First-principles data

With DFT-PBE, we obtain for As_S in tetragonal OSZr [P4/nmm] (1-in-8 replacement) (remark: doubtful) a total spin magnetic moment of the cell of 0.258 μ_B and a maximum spin magnetic moment on a single atom of 0.040 μ_B.
With DFT-PBEsol, we obtain for P substituting for C in a sheet of C (1 in 32) a total spin magnetic moment of the cell of 1 μ_B and a maximum spin magnetic moment on a single atom of 0.075 μ_B.
With DFT-PBE, we obtain for Zn_Sn^{0} in stannite-type Cu2S4SnZn (32 atoms/cell) (remark: doubtful: the moment doesn't fit the electron count, so bands are partly filled on this k-mesh) a total spin magnetic moment of the cell of 0.579 μ_B and a maximum spin magnetic moment on a single atom of 0.038 μ_B.
With DFT-PBEsol, we obtain for V_Sc^{0} (site 2 of 2) in BiLaO6Sc2 [R3] (30 atoms/cell) a total spin magnetic moment of the cell of 1 μ_B and a maximum spin magnetic moment on a single atom of 0.166 μ_B.
Calculations on Ga substituting for Ge in Li4GeS3O [Cmc21] (1 in 4) with r2SCAN+rVV10 (remark: doubtful) yield a total spin magnetic moment of the cell of 0.333 μ_B and a maximum spin magnetic moment on a single atom of 0.042 μ_B.
Calculations on N substituting for O (site 1 of 4) in SrPbGeO4 [P212121] (1 in 16) with PBE+D3 yield a total spin magnetic moment of the cell of 1 μ_B and a maximum spin magnetic moment on a single atom of 0.855 μ_B.
Calculations on V_Y^{0} (site 2 of 2) in C-type O3Y2 (40 atoms/cell) with r2SCAN+D3(BJ) yield a total spin magnetic moment of the cell of 3 μ_B and a maximum spin magnetic moment on a single atom of 0.377 μ_B.
Calculations on Al_Ge (site 2 of 3) in Ge3N8Si3 [Pm] (1-in-6 replacement) with revPBE (remark: doubtful) yield a total spin magnetic moment of the cell of 0.446 μ_B and a maximum spin magnetic moment on a single atom of 0.131 μ_B.